Q: What does r2SCAN+U give for PtWO4 (P42/m)?
A: The formation energy from the elements is -1.5 eV/atom.

Q: What does DD-r2SCANH with spin-orbit coupling give for Li2Al2W3TeO16 (P1, no. 1)?
A: The DD-r2SCANH minimum direct gap minus fundamental gap is 0.08 eV.

Q: What does r2SCAN give for a (221)-oriented surface of Gd3TiO5N (Cmc21, no. 36) (remark: may be polar)?
A: The surface energy is 1.2 J m⁻².

Q: What does r2SCAN+rVV10 give for Zn2InNbN4 (Pm)?
A: The formation energy from the elements is -0.4 eV/atom.

Task: estimate the r2SCAN result for Cu2Ga2SF6 (Fd-3m, no. 227).
Answer: formation energy from the elements -2.0 eV/atom

Task: estimate the r2SCAN result for a (01-15)-oriented surface of Sm2Th2UO10 (R-3m, no. 166) (remark: 4f levels left out).
Answer: IP 6.1 eV

Q: What does DD-r2SCANH with spin-orbit coupling give for RuTeS (P21/c)?
A: The computed band gap Eg is 1.3 eV.

Q: What does G₀W₀@r2SCAN give for Tl3SbTeS2 (Cm, no. 8)?
A: The computed fundamental band gap from G₀W₀ is 1.37 eV.

Q: What does r2SCAN give for TlVO3 (C2/c, no. 15)?
A: The computed band gap Eg is 2.6 eV.

Task: estimate the r2SCAN+rVV10 result for Y9In3N2 (P-3m1) (remark: the magnetic order is undecided).
Answer: net magnetic moment μ 0.1 μ_B/atom

Task: estimate the r2SCAN+rVV10 result for Rb4CaY2HfO8 (Cmce).
Answer: density 5.53 g/cm³, formation energy ΔEcp relative to the most competing phases 10 meV/atom and atomisation energy per atom 5.67 eV/atom

Task: estimate the PBE0 result for Li4Sr3Si2N6 (C2/m).
Answer: computed band gap Eg 3.9 eV

Task: estimate the r2SCAN result for a neutral zirconium vacancy in RhZr2Te6 (C2/m, no. 12) (under zirconium-rich conditions).
Answer: defect formation energy 4.6 eV

Task: estimate the r2SCANh result for BaZn15S16 (Pm, no. 6).
Answer: computed band gap Eg 3.2 eV

Q: What does r2SCAN give for Ba24AuIn16P31 (P1)?
A: The cell volume per atom is 30 Å^3/atom.

Q: What does r2SCAN give for Ta8N9 (P63/mcm)?
A: The computed band gap Eg is 0.0 eV.

Task: estimate the a learned potential, on slabs that it relaxed and DFT didn't result for Ti5C3N (R3m).
Answer: area-weighted surface energy of the Wulff shape (MLIP-relaxed slabs, no DFT relaxation) 2.10 J m⁻², surface area share of the dominant form in the equilibrium morphology (slabs relaxed by ML potential, not DFT) 76 %, Wulff shape flatness (MLIP-relaxed slabs, no DFT relaxation) 1.15, Wulff shape elongation (MLIP-relaxed slabs, no DFT relaxation) 1 and Wulff particle sphericity Ψ (surface slabs relaxed by a machine-learning force field, not DFT) 0.84

Task: estimate the r2SCAN result for the hydrogen interstitial in OsBeSi (P3112, no. 151).
Answer: Eb of one added H atom -1.70 eV, V(host + one H atom) − V(host) 3.6 Å^3 and difference in total cell magnetic moment (with minus without one interstitial H atom) 0.00 μ_B

Q: What does r2SCAN+rVV10 give for the (210) surface of MgZnHfS4 (P4122)?
A: The surface energy is 0.9 J m⁻².

Q: What does r2SCAN give for ThZnAsN (P4/nmm, no. 129)?
A: The cell volume per atom is 19 Å^3/atom.

Task: estimate the r2SCAN result for Pd2O3 (Cmmm, no. 65).
Answer: density 7.62 g/cm³, atomisation energy per atom 3.85 eV/atom and density of states at the Fermi energy 0.296 per eV per atom

Task: estimate the r2SCAN+rVV10 result for Zr2TiSe2 (I4/mmm, no. 139).
Answer: net magnetic moment μ 0.0 μ_B/atom

Task: estimate the HSE06 result for Cs2Pb2O3 (I41/a, no. 88).
Answer: formation energy from the elements -1.2 eV/atom

Q: What does r2SCAN give for Hf2NiRuSb2 (I-42d)?
A: The formation energy from the elements is -0.8 eV/atom.